First-principles data

Si dangling bond (backed by two N and one O) with added Br near the interface of SiO2 on Si3N4, at a depth of 0.7 Å in amorphous Si3N4 from interface 2 | HISS (remark: one site in one model; shallow levels aren't counted; a lower structure may be missing) | most stable charge state over the full EF range of the a-Si3N4 bandgap 0.00 e